Q: What does GGA-PBE give for Nb2SrBaO6 in P4/mmm (remark: doubtful: it includes the strain energy of another functional's geometry)?
A: The formation energy is -2.81 eV per atom.

Task: estimate the GGA-PBEsol result for Cu2P2S7 in C2/m.
Answer: volume 19.9 Å³ per atom

Measurements on Cr2O3 (R-3c) find an ordered moment of 2.8 μB (corundum, for Cr, neutron diffraction).
Task: estimate the GGA-PBE result for Cr2O3 in R-3c.
Answer: largest spin moment on one atom 2.814 μB

Q: What does r²SCAN give for Ag3Ir3Mo2W4 in Pm ((001) biaxial strain, ε = -2%)?
A: The lattice constant a is 4.845 Å, the lattice constant b is 4.418 Å, the lattice constant c is 8.479 Å, the density is 16.72 g/cm³, the mean distance to the nearest neighbour is 2.706 Å and the shortest distance from Ag to its first shell of neighbours is 2.714 Å.

Task: estimate the PW91 result for ScGaO3 in R3c (-1% biaxial strain in the (0001) plane).
Answer: theoretical smallest direct gap 3.656 eV

Q: What does GGA-PBEsol give for CaCsI2Br in Pmmm ((001) plane strained biaxially by +2%, remaining dimensions unchanged)?
A: The energy relative to the unstrained cell is 4.051 meV/atom and the mean in-plane stress, positive in tension is 0.790 GPa.

Q: What does PET-OMat-S (machine-learned potential) give for VTi3O8 in P-4m2?
A: The lowest optical phonon at the zone centre (negative if imaginary) is 65.45 cm⁻¹.

Q: What does GGA-PBE give for CsRbSnF6 in P3m1?
A: The theoretical band gap is 5.58 eV.